DFT results

Task: estimate the DFT (PBE) result for trigonal Sr₃HfTi₂O₉ (P3̄m1, No. 164).
Answer: average high-frequency dielectric constant 5.522, polarization-averaged long-wavelength refractive index 2.350 and optical birefringence (extraordinary minus ordinary) -0.006

Q: What does PBEsol+D3 give for the monoclinic RbAuBr₃(010) surface (C2/m, No. 12) (7.5 Å thick film)?
A: The ionization energy is 6.3 eV.